Compound  Symmetry  Case  Functional  Remark  Isotropic ⁶⁹Ga hyperfine coupling a [MHz]  Axial ⁶⁹Ga hyperfine coupling b (A∥ = a + 2b) [MHz]
monoclinic Ga$_{2}$O$_{3}$  -  C–Li defect pair ($\mathrm{C_{O}}$–$\mathrm{Li_{i}}$), charge 0, spin 1/2, on the O site with 4 Ga at a mean 2.01 Å, about C1 symmetry, nucleus: Ga with 5 O at 1.89 to 2.14 Å, 1 C at 2.00 Å and 1 Li at 2.27 Å, 2.0 Å from the atom with the most spin  r2SCAN on HSE06 geometries  this charge is never the stable one; the isotropic part lacks core polarization; in a test radical the isotropic part was over 25% off the all-electron value  -120  2.64
wurtzite GaN  P63mc  As on N's site next to Fe on Ga's site, charge +2, spin 5/2, about Cs symmetry, nucleus: Ga with 4 N at 1.93 to 1.96 Å, 3.29 Å from the atom with the most spin, mean of 2 alike  HSE06  a state with opposed spins is lower; not HSE06's ground state; the isotropic part lacks core polarization  6.08  1.18
GaAs  -  Zr substitutional on Ga ($\mathrm{Zr_{Ga}}$), charge 0, spin 1/2, about D2 symmetry, nucleus: Ga with 4 As at 2.44 to 2.45 Å, 8.04 Å from the atom with the most spin, mean of 4 alike  HSE06  the isotropic part lacks core polarization  5.68  0.23